First-principles data

Si0.5Ge0.5(100)-(2×1) slab whose dimer atoms each carry one H, Cl atom (bonded to Si of the surface) of reacted ClF3 (split into Cl (on Si) and 3 × F (on Si)), coverage 0.82 per nm² by HSE06 ΔSCF on r²SCAN+rVV10 geometries (remark: not checked against measurements; one random arrangement of the alloy; other products may be lower) -> core-level Cl 2p3/2 binding-energy shift (relative to Cl bonded to 3 F in gaseous ClF3) -9.42 eV
amorphous Si3N4 with 4.3 NH2 and 4.3 NH per nm², etch step (*N)2(*NH)Si(NH2) + HF(g) → (*N)2SiF(NH2)···*NH2 (HF adding across the Si-N back bond (to *NH)), at the Si that starts bonded to N at 1.71, N at 1.71, N at 1.81 and N at 1.85 Å, 1.16 nm² cell by r²SCAN+rVV10 (remark: one patch of a glass that a learned potential made; one site of one small amorphous model; the surface is metastable, as it has a lower form) -> Si-F distance at the transition state (a bond that the reaction forms) 2.28 Å, N-H distance at the transition state (a bond that the reaction forms) 1.03 Å, F-H distance at the transition state (a bond that the reaction breaks) 1.75 Å, lower bound on the transition state's imaginary frequency 240 cm-1
bare (111) face of copper, reaction MoCl5 → MoCl4* + Cl* at a full inhibitor layer of acetylacetone (enol) (bound by Hacac → C5H7O2* + ½ H2; 2.7 per nm²), less one molecule per cell,, 1.48 nm² cell, gas at 10 Pa by transition-state theory on rev-vdW-DF2//r²SCAN+rVV10 (remark: not checked against measurements; an unconfirmed saddle; the product can fall back, so it assumes a further step that takes 1 s; with estimated vibrations) -> log10 of the net rate per site in s⁻¹, ignoring competing reactions (250 °C) 0.0, log10 of the net rate per site in s⁻¹, ignoring competing reactions (400 °C) 0.1, log10 of the net rate per site in s⁻¹, ignoring competing reactions (550 °C) 0.2
Si27C18O45H54 model of organosilicate glass (SiCOH) with a methyl-to-silicon ratio of 2:3, one Ar atom, at one cell's bottleneck, centred 1.8 Å from the nearest atom of the undisturbed glass, closest contact Ar to H 2.74 Å by PBE0-D3(BJ) on r²SCAN+rVV10 geometries (remark: not checked against measurements; the glass is a bond-switching model) -> barrier to permeation (highest point of the easiest path through the glass, relative to the free gas) 0.11 eV, barrier to diffusion (highest point of the easiest path through the glass, relative to the lowest site) 0.31 eV
In-substituted Al0.83Sc0.17N in the rocksalt structure (In cation-site fraction 2.08%), stress-free, one quasi-random Al39Sc8InN48 cell by HSE06 on r²SCAN+rVV10 geometries (remark: the same calculation in r2SCAN+rVV10 missed its lab check) -> energy relative to the wurtzite phase 228.3 meV per formula unit
gas-phase ion-pair formation e⁻ + TeCl(SMe) → TeCl⁻ + SMe⁺ + e⁻ by CCSD(T)//ωB97X-D3(BJ) (remark: not checked against measurements) -> thermochemical threshold energy at 0 K 9.08 eV
regular Si-Si bond near the interface of SiO2 on Si(001) under 1.5% biaxial tension, 1.6 Å into the Si from interface 1, at a site bonded to 1 O + 3 Si by r²SCAN (remark: one site in one model; shallow levels aren't counted) -> stable charge across the gap of Si 0.00 e
amorphous InGaZnO4, Zn atom (bonded to 4 O; 3.84 Å from the defect) at interstitial H (charge -1; as a hydroxyl; nearest metals Zn at 2.3 Å, Ga at 2.5 Å, Zn at 2.8 Å, Ga at 2.9 Å and Ga at 3.2 Å) by HSE06 on r²SCAN geometries (remark: such values missed their lab check; a learned potential made the glass; it may ionize in a larger cell; metals trap two of the electrons, and in HSE06 such forms are almost never as stable as charge +1; includes a lasting rearrangement of the glass) -> quadrupole coupling C_Q of ⁶⁷Zn -22.7 MHz
amorphous SiO2 with 4.1 OH per nm², reaction MoCl5 → MoCl4* + Cl*, 1.45 nm² cell, gas at 10 Pa by transition-state theory on optB88-vdW//r²SCAN+rVV10 (remark: r2SCAN+rVV10 missed its lab check on sticking probabilities; one patch of a glass that a learned potential made; the slab has a lower form; with estimated vibrations) -> log10 of the net rate per site in s⁻¹, ignoring competing reactions (150 °C) -22.9, log10 of the net rate per site in s⁻¹, ignoring competing reactions (250 °C) -18.6, log10 of the net rate per site in s⁻¹, ignoring competing reactions (350 °C) -15.7, log10 of the net rate per site in s⁻¹, ignoring competing reactions (450 °C) -13.6
Al7BN8 (Cm), Sb at the B position (Sb_B), an ordered alloy by DD-RSH-CAM -> transition level above valence band (+2/0) 3.26 eV, transition level below conduction band (+2/0) 2.66 eV, transition level above valence band (0/-2) 4.58 eV, transition level below conduction band (0/-2) 1.33 eV
hydroxyl-covered monoclinic HfO2(-111) with OH densities of 2.3 nm⁻² (terminal) and 2.3 nm⁻² (bridging), C atom (in C10H24MoN3; bonded to 3 H and C; 3.7 Å above the adsorbate-free surface's top heavy atom; one of 3 alike) of the adsorbed product of the step O-H* + Mo(NtBu)2(NMe2)2 → O-Mo(NtBu)2(NMe2)* + HNMe2, coverage 0.76 per nm² by PBEsol ΔSCF on r²SCAN+rVV10 geometries (remark: not checked against measurements; the product may have lower forms) -> core-level C 1s binding-energy shift (relative to C bonded to 3 H and C in gaseous Mo(NtBu)2(NMe2)2) 0.24 eV
gas-phase electron-impact dissociative ionization HfFCl2 + e⁻ → Cl⁺ + HfFCl + 2e⁻ by PBE0-D3(BJ)//ωB97X-D3(BJ) (remark: not checked against measurements) -> thermochemical threshold energy at 0 K 18.23 eV
Rh2Si (Pnma), vacant Si site (Va_Si) by r²SCAN (remark: not checked against measurements) -> migration volume (along a) 7.7 Å³, Vineyard attempt frequency (along a) 5.6 THz, magnitude of the saddle's imaginary frequency (along a) 5.5 THz
scission of surface-bound RhH(PF3) into surface-bound RhH and PF3 on Rh(111) by r²SCAN+rVV10//rev-vdW-DF2 (remark: the same calculation in rev-vdW-DF2 missed its lab check; a ligand is bound by another atom than usual; the slab's lower magnetic state isn't used) -> activation barrier from the adsorbed reactant 0.23 eV
bromine-modified silicon (100) (starting surface: clean, p(2×2) asymmetric dimers, amount added: 6.8 atoms/nm²), recoil ejection of Br from the surface, kick along the outward normal to the Br atom, which has 1 Br-Si bond to the surface and is outermost, 1.18 nm² cell at 0 K, one trajectory after a recoil of 4.868 eV by r²SCAN molecular dynamics -> kinetic energy of the Br along the normal (at 16.15 fs) 3.99 eV, kinetic energy of the Br along the normal (at 34.85 fs) 2.76 eV, kinetic energy of the Br along the normal (at 53.53 fs) 1.84 eV, kinetic energy of the Br along the normal (at 81.35 fs) 0.97 eV, kinetic energy of the Br along the normal (at 121.1 fs) 0.59 eV
gas-phase reaction Hf2Cl8 → 2 HfCl4 by r²SCAN-D4//PBE0-D3(BJ) (remark: not checked against measurements) -> dissociation enthalpy at 298 K 29.0 kJ/mol
dissociative electron attachment to gas-phase AlBr3(C2H4) yielding Br⁻ and AlBr2(C2H4) by PBE0-D3(BJ)//ωB97X-D3(BJ) (remark: not checked against measurements) -> thermochemical threshold energy at 0 K 0.28 eV
an O vacancy in amorphous In-Ga oxide (In:Ga = 2:1), 180-atom sample no. 3 by HISS (remark: a learned potential made the glass; not checked against measurements) -> long-range migration barrier from the deepest site (charge +2) 1.67 eV
bare AlN(10-10) surface, surface N atom (bonded to 3 Al, and to Si of the adsorbate; level with the adsorbate-free surface's top heavy atom) beside reacted SiH4 (split into SiH3 (on N) and H (on Al)), coverage 1.08 per nm² by HSE06 ΔSCF on r²SCAN+rVV10 geometries (remark: its lab check passed, but had no case like this; other products may be lower) -> core-level N 1s binding energy (from the vacuum level of the adsorbate-free surface, calibrated to one measured line) 402.14 eV, core-level N 1s binding-energy shift (relative to the substrate's own line) 1.02 eV
bare (0001) face of ruthenium, reaction Ru(tmm)(CO)3 → C7H5O3Ru* + H* (by C-H scission; Ru(tmm)(CO)3 = tricarbonyl(trimethylenemethane)ruthenium) at a full inhibitor layer of ethanethiol (bound by EtSH → C2H5S* + ½ H2; 6.3 per nm²), 1.57 nm² cell, gas at 10 Pa by transition-state theory on optB88-vdW//r²SCAN+rVV10 (remark: not checked against measurements; a higher saddle may lie on the way; assumes that the H is carried off; the inhibitors move aside, over an unknown barrier; with estimated vibrations) -> log10 of the net rate per site in s⁻¹, ignoring competing reactions (150 °C) -31.9, log10 of the net rate per site in s⁻¹, ignoring competing reactions (250 °C) -26.0, log10 of the net rate per site in s⁻¹, ignoring competing reactions (350 °C) -22.0
B2 TiRh (Pm-3m) by r²SCAN (remark: not checked against measurements; the lattice has imaginary phonons at 295 K in one or more functionals) -> Fermi surface area summed over both spins 57.0 Å⁻², mean Fermi velocity 4.23 ×10⁵ m/s, density of states at the Fermi level 1.36 states/(eV atom)
a 4-layer stack of BN in Ab Bc Cb Ac stacking, sites lettered from the bottom, anions in capitals by rev-vdW-DF2 with spin-orbit coupling (remark: not checked against measurements) -> valence band maximum relative to the vacuum above (at K) -6.038 eV, share of the valence band maximum on layer 1 from the bottom 50 %, share of the valence band maximum on layer 2 from the bottom 0.00 %, share of the valence band maximum on layer 3 from the bottom 0.00 %, share of the valence band maximum on layer 4 from the bottom 50 %, conduction band minimum relative to the vacuum above (at M) -1.920 eV
AlHF2* → AlHF* + F* on Al/Ir-terminated IrAl(110) by RPBE//rev-vdW-DF2 (remark: the saddle has no imaginary mode on a rigid slab) -> energy of the transition state relative to the gas-phase reactant -1.28 eV
thermal ALD MoSi2 film deposited on a tetragonal, Si-terminated MoSi2(112) substrate by pulsing Mo((CH3)3CN)2(N(CH3)2)2 before Si2H6 in each cycle, doses: 10 Pa for 2 s then 100 Pa for 10 s, with 5 s purges by a mean-field microkinetic model on RPBE//rev-vdW-DF2 (worse than guessing on published processes) (remark: this model missed its lab check; growth from the precursor alone may be false; the model has no sink for the precursor's carbon, so any that stays limits growth; saturation is unsure, as dense layers rebuild the surface; no growth of MoSi2; that may be false, as this functional puts deposition too far uphill) -> net Mo growth per cycle (400 °C) 0.00 atoms/nm², net Si growth per cycle (400 °C) 0.00 atoms/nm²